We ran HSE06 hybrid DFT on the (10-10) surface of Pd6Ge2As (P-62m) (17.8 Å film) and found that its work function φ is 4.7 eV.

When Cs2KInCl6 (Fm-3m) is calculated with PBEsol+D3(BJ), the computed Eg (direct) is 3.445 eV.

We ran vdW-DF-cx on the (100) surface of Al6PAs5 (C2) (17.9 Å film) and found that its VBM depth below vacuum is 5.3 eV.

We ran DFT (PBEsol) on TaRu2In (P4/mmm) and found that its Voigt–Reuss–Hill shear modulus is 93.37 GPa, its Hill-averaged Young's modulus is 245.8 GPa, its elastic constant C11 is 332.0 GPa, its elastic constant C12 is 213.8 GPa, its elastic constant C13 is 153.1 GPa and its elastic constant C33 is 315.7 GPa.

We ran r2SCAN meta-GGA on the neutral Ga vacancy (site 3 of 4) in Ga4Al2N5P (No. 8) (36-atom supercell, elemental reference states) and found that its formation energy E_f is 4.8 eV.

We ran MACE-MPA-0+D3(BJ) (machine-learned potential) on Te4O4Se3S (No. 8) and found that its ω_max(Γ) of the simulation cell is 563.8 cm-1 and its mixing energy relative to TeOSe and TeOS in the P21/m structure is -2.453 meV/atom.

We ran r2SCAN meta-GGA on the neutral Co vacancy in Ta2Ru5Co (No. 123) (32-atom simulation cell) and found that its electronic density of states near the Fermi level (within about 0.4 eV) is 1.085 states/eV per atom.

When a (010) slab of Cs2CdAsH (No. 11) (4.5 Å thick film) is calculated with TASK (remark: doubtful), the computed band gap is 2.4 eV.

We ran DFT (PBEsol) on W2Mo2NbCrC6 (No. 8) (remark: doubtful: it relaxed to a cell whose proportions differ from the given one's by over 8%) and found that its volume is 10 Å³ per atom.

We ran rMS-RPBEl on the neutral Mo vacancy in VMoC (No. 156) (27-atom simulation cell) and found that its electronic density of states near the Fermi level (within about 0.4 eV) is 0.523 states/eV per atom.

We ran DFT (PBEsol) on a neutral Ta antisite on the Mo site in TaNbMoP3 (No. 8) (36-atom supercell, elemental reference states) and found that its formation energy E_f is -0.7 eV.

We ran SOGGA11 on Zr6AuAg (No. 139) and found that its electronic density of states near the Fermi level (within about 0.4 eV) is 0.868 states/eV per atom.